First-principles data

harmonic transition-state theory on r2SCAN+rVV10//rev-vdW-DF2 predicts that the bond-breaking step MoO₂Cl₂* → MoOCl₂* + O* on boron-precovered molybdenum (110), 23.2 B nm⁻² (1.12 nm² surface supercell) (remark: the same calculation in rev-vdW-DF2 missed its lab check on clean surfaces' barriers; may be too fast, as any rise to the separated fragments isn't counted) has a log10 of the forward rate constant in s⁻¹ at 200 °C of 7.7, a log10 of the forward rate constant in s⁻¹ at 300 °C of 8.5, a log10 of the forward rate constant in s⁻¹ at 400 °C of 9.1 and a log10 of the reaction probability per incident gas molecule at 300 °C of 0.0. harmonic transition-state theory on r2SCAN+rVV10//rev-vdW-DF2 predicts that the reaction H2O* + O* → 2 OH* on Ru(10-15) (remark: the same calculation in rev-vdW-DF2 missed its lab check on barriers; the barrier may be too low, as DFT didn't follow the whole path) has a common logarithm of the rate constant of the forward reaction in s⁻¹ per site, at 200 °C and unit coverages of 7.1, a common logarithm of the rate constant of the forward reaction in s⁻¹ per site, at 300 °C and unit coverages of 7.8, a common logarithm of the rate constant of the forward reaction in s⁻¹ per site, at 400 °C and unit coverages of 8.4 and a log10 of the backward rate constant in site⁻¹ s⁻¹ at 300 °C and unit coverages of 4.2.